{"compound": "Ag6SeF12", "space_group": "R-3", "method": "r2SCAN", "plasma energy [eV]": 0.62, "RMS Fermi velocity [×10⁵ m/s]": 0.72, "ρλ [×10⁻¹⁶ Ω m²]": 102, "smallest intraband plasma frequency [eV]": 0.53, "ħω_p (max) [eV]": 0.66, "resistivity × MFP along the best axis [×10⁻¹⁶ Ω m²]": 91.0}
{"compound": "YRu2SiP", "space_group": "I4mm", "method": "r2SCAN", "plasma energy [eV]": 4.80, "RMS Fermi velocity [×10⁵ m/s]": 6.75, "ρλ [×10⁻¹⁶ Ω m²]": 14.6, "smallest intraband plasma frequency [eV]": 4.15, "ħω_p (max) [eV]": 5.89, "resistivity × MFP along the best axis [×10⁻¹⁶ Ω m²]": 9.84}
{"compound": "Sc₂Mn₁₇C₂", "space_group": "No. 12", "method": "r2SCAN", "plasma energy [eV]": 1.30, "RMS Fermi velocity [×10⁵ m/s]": 1.19, "ρλ [×10⁻¹⁶ Ω m²]": 38.6, "smallest intraband plasma frequency [eV]": 1.16, "ħω_p (max) [eV]": 1.52, "resistivity × MFP along the best axis [×10⁻¹⁶ Ω m²]": 31.4}
{"compound": "Y₅Ag₄In", "space_group": "No. 123", "method": "r2SCAN", "plasma energy [eV]": 3.87, "RMS Fermi velocity [×10⁵ m/s]": 4.53, "ρλ [×10⁻¹⁶ Ω m²]": 16.2, "smallest intraband plasma frequency [eV]": 3.36, "ħω_p (max) [eV]": 4.11, "resistivity × MFP along the best axis [×10⁻¹⁶ Ω m²]": 14.4}
{"compound": "ZrNiRhAl", "space_group": "No. 216", "method": "r2SCAN", "plasma energy [eV]": 1.04, "RMS Fermi velocity [×10⁵ m/s]": 1.83, "ρλ [×10⁻¹⁶ Ω m²]": 92.4}
{"compound": "Ba₄Cu₃Au", "space_group": "No. 25", "method": "r2SCAN", "plasma energy [eV]": 3.11, "RMS Fermi velocity [×10⁵ m/s]": 4.15, "ρλ [×10⁻¹⁶ Ω m²]": 23.1, "smallest intraband plasma frequency [eV]": 2.50, "ħω_p (max) [eV]": 3.51, "resistivity × MFP along the best axis [×10⁻¹⁶ Ω m²]": 19.0}
{"compound": "Rh₂ZnGa", "space_group": "No. 123", "method": "r2SCAN", "plasma energy [eV]": 5.96, "RMS Fermi velocity [×10⁵ m/s]": 8.19, "ρλ [×10⁻¹⁶ Ω m²]": 12.0, "smallest intraband plasma frequency [eV]": 5.73, "ħω_p (max) [eV]": 6.08, "resistivity × MFP along the best axis [×10⁻¹⁶ Ω m²]": 11.6}
{"compound": "CaAg", "space_group": "No. 63", "method": "r2SCAN", "plasma energy [eV]": 5.03, "RMS Fermi velocity [×10⁵ m/s]": 6.33, "ρλ [×10⁻¹⁶ Ω m²]": 13.8, "smallest intraband plasma frequency [eV]": 4.39, "ħω_p (max) [eV]": 5.99, "resistivity × MFP along the best axis [×10⁻¹⁶ Ω m²]": 10.3}
{"compound": "TiMnAl2", "space_group": "Cmcm", "method": "r2SCAN", "plasma energy [eV]": 2.89, "RMS Fermi velocity [×10⁵ m/s]": 3.95, "ρλ [×10⁻¹⁶ Ω m²]": 26.2, "smallest intraband plasma frequency [eV]": 1.96, "ħω_p (max) [eV]": 3.44, "resistivity × MFP along the best axis [×10⁻¹⁶ Ω m²]": 19.1}
{"compound": "Y₂CuGaGe₂", "space_group": "No. 25", "method": "r2SCAN", "plasma energy [eV]": 3.75, "RMS Fermi velocity [×10⁵ m/s]": 5.30, "ρλ [×10⁻¹⁶ Ω m²]": 19.8, "smallest intraband plasma frequency [eV]": 3.54, "ħω_p (max) [eV]": 4.08, "resistivity × MFP along the best axis [×10⁻¹⁶ Ω m²]": 16.7}
{"compound": "Cu3Se2", "space_group": "R3m", "method": "r2SCAN", "plasma energy [eV]": 3.83, "RMS Fermi velocity [×10⁵ m/s]": 4.25, "ρλ [×10⁻¹⁶ Ω m²]": 15.2, "smallest intraband plasma frequency [eV]": 3.65, "ħω_p (max) [eV]": 3.91, "resistivity × MFP along the best axis [×10⁻¹⁶ Ω m²]": 14.4}
{"compound": "Ni₅Pt₂Ga₂", "space_group": "No. 12", "method": "r2SCAN", "plasma energy [eV]": 4.42, "RMS Fermi velocity [×10⁵ m/s]": 3.35, "ρλ [×10⁻¹⁶ Ω m²]": 11.2, "smallest intraband plasma frequency [eV]": 3.76, "ħω_p (max) [eV]": 4.78, "resistivity × MFP along the best axis [×10⁻¹⁶ Ω m²]": 9.49}
{"compound": "Ca₃GaAlSi₂", "space_group": "No. 44", "method": "r2SCAN", "plasma energy [eV]": 2.67, "RMS Fermi velocity [×10⁵ m/s]": 5.27, "ρλ [×10⁻¹⁶ Ω m²]": 37.1, "smallest intraband plasma frequency [eV]": 1.08, "ħω_p (max) [eV]": 3.28, "resistivity × MFP along the best axis [×10⁻¹⁶ Ω m²]": 22.4}
{"compound": "YPdGa₅", "space_group": "No. 123", "method": "r2SCAN", "plasma energy [eV]": 6.06, "RMS Fermi velocity [×10⁵ m/s]": 8.87, "ρλ [×10⁻¹⁶ Ω m²]": 12.5, "smallest intraband plasma frequency [eV]": 4.39, "ħω_p (max) [eV]": 6.74, "resistivity × MFP along the best axis [×10⁻¹⁶ Ω m²]": 10.3}
{"compound": "Sr₂CuRuO₆", "space_group": "No. 87", "method": "r2SCAN+U", "plasma energy [eV]": 1.46, "RMS Fermi velocity [×10⁵ m/s]": 1.43, "ρλ [×10⁻¹⁶ Ω m²]": 36.1, "smallest intraband plasma frequency [eV]": 1.29, "ħω_p (max) [eV]": 1.53, "resistivity × MFP along the best axis [×10⁻¹⁶ Ω m²]": 34.8}
{"compound": "YMg₈Cu₄", "space_group": "No. 139", "method": "r2SCAN", "plasma energy [eV]": 4.49, "RMS Fermi velocity [×10⁵ m/s]": 5.29, "ρλ [×10⁻¹⁶ Ω m²]": 14.4, "smallest intraband plasma frequency [eV]": 4.36, "ħω_p (max) [eV]": 4.72, "resistivity × MFP along the best axis [×10⁻¹⁶ Ω m²]": 13.2}